Within r2SCAN+rVV10, the (001) surface of CuIn2AsTe2 (I-4m2) is found to have a surface energy of 0.4 J/m2.

Within r2SCAN meta-GGA, the (100) surface of Cu2CdGeTeSe3 (Cm) (remark: may be polar) is found to have a surface energy of 0.4 J/m2.

Within r2SCAN meta-GGA, a (100)-oriented surface of pseudocubic Si3P4 (P-43m) is found to have a surface energy of 0.8 J/m2.

Within r2SCAN meta-GGA, a (100)-oriented surface of Nb8AgLi3O22 (P1) is found to have a surface energy of 0.8 J/m2.

The (100) surface of Sc15IrMo8O48 (Fmm2) was studied in r2SCAN meta-GGA, where its surface energy equals 0.9 J/m2.

Within r2SCAN meta-GGA, a (10-10)-oriented surface of ordered Mn5Sn1.5Ge1.5 (P-62m) is found to have a surface energy of 0.9 J/m2.

Within r2SCAN+rVV10, a (105)-oriented surface of Th2N2Te (I4/mmm) is found to have a surface energy of 1.1 J/m2.

A (21-30)-oriented surface of Au3Pd2Ca (P6/mmm) was studied in r2SCAN meta-GGA, where its surface energy equals 1.1 J/m2.

The (041) surface of Gd2(CN2)NI (Cmmm) was studied in r2SCAN meta-GGA, where its surface energy equals 0.7 J/m2.

Within r2SCAN+U+rVV10, a (10-14)-oriented surface of rhodochrosite (MnCO3) is found to have a surface energy of 0.7 J/m2.

Within r2SCAN+rVV10, the (11-20) surface of LiGe3SbTe5 (R3m) is found to have a surface energy of 0.5 J/m2.

A (101)-oriented surface of khatyrkite (Al2Cu) was studied in r2SCAN meta-GGA, where its surface energy equals 1.2 J/m2.

Within r2SCAN meta-GGA, a (010)-oriented surface of AlGaFe (Pmmm) is found to have a surface energy of 1.5 J/m2.

Within r2SCAN+rVV10, a (201)-oriented surface of Cd8CuSb15 (P1) is found to have a surface energy of 0.5 J/m2.

A (110)-oriented surface of BeZnSi2N4 (I-4) was studied in r2SCAN meta-GGA, where its surface energy equals 2.4 J/m2.

A (110)-oriented surface of AgPd8 (I4/mmm) was studied in r2SCAN meta-GGA, where its surface energy equals 1.6 J/m2.

Within r2SCAN meta-GGA, a (110)-oriented surface of vysotskite (PdS) (P42/m) is found to have a surface energy of 1.0 J/m2.

The (11-22) surface of Fe3GaAl2 (P63/mmc) was studied in r2SCAN meta-GGA, where its surface energy equals 1.7 J/m2.

Within r2SCAN meta-GGA, a (011)-oriented surface of wurtzite-derived beta-GaCuO2 (remark: may be polar) is found to have a surface energy of 1.0 J/m2.

A (100)-oriented surface of AgYTe2 (P-421m) was studied in r2SCAN+rVV10, where its surface energy equals 0.6 J/m2.

Within r2SCAN+rVV10, a (11-2)-oriented surface of InCdLiSe3 (Cm) is found to have a surface energy of 0.6 J/m2.

A (011)-oriented surface of MgBaO2 (Cmcm) was studied in r2SCAN meta-GGA, where its surface energy equals 0.9 J/m2.

Within r2SCAN meta-GGA, a (021)-oriented surface of ZnCu18Sr17P18 (C2) is found to have a surface energy of 0.9 J/m2.

Within r2SCAN+rVV10, a (100)-oriented surface of ordered Mg0.8Zn0.2Se (Cmc21) is found to have a surface energy of 0.6 J/m2.